| crystal | space group | system | method | remark | elastic Debye temperature θ_D [K] |
|---|---|---|---|---|---|
| TaCu3 | Pmmn | - | EAM (force field) | doubtful: it relaxed to a cell whose proportions differ from the given one's by over 8% | 313.9 |
| Pb3CdSe4 | R-3m, No. 166 | - | r²SCAN+rVV10 | - | 194.0 |
| BaYSe2Cl | P4/mmm | - | GGA-PBEsol | - | 245.7 |
| CaScS2 | R-3m, No. 166 | - | HSE12s | - | 525.9 |
| Ag7Au | C2/m, No. 12 | - | GGA-PBEsol | - | 229.7 |
| La3Au2Sn4 | C2/m | - | r²SCAN | - | 214.8 |
| MnIr2 | C2/m, No. 12 | - | r²SCAN | not the ground state; doubtful | 447.5 |
| carbon diselenide | Pa-3, No. 205 | - | rev-vdW-DF2 | - | 240.5 |
| ordered In0.5Al0.5P0.5As0.5 | P3m1, No. 156 | - | r²SCAN | - | 343.6 |
| CoAg2Sn4 | C2/m, No. 12 | with the lattice vectors of PdAg2Sn4 | r²SCAN | - | 234.0 |
| NaLaIn2I6 | R3, No. 146 | - | GGA-PBEsol | - | 79.80 |
| PtCoAl | Pnma | - | MACE-MPA-0 (machine-learned potential) | - | 341.1 |
| ordered Ge1.25Si1.75C | Pm, No. 6 | - | MACE-MPA-0 (machine-learned potential) | - | 465.9 |
| ScInPbI6 | P312 | - | GGA-PBEsol | - | 94.29 |
| Mg5Ag6Al | Immm, No. 71 | with the lattice vectors of Mg5Ag6In | GGA-PBEsol | - | 271.0 |
| LaIrH6 | R-3m, No. 166 | - | r²SCAN | - | 389.6 |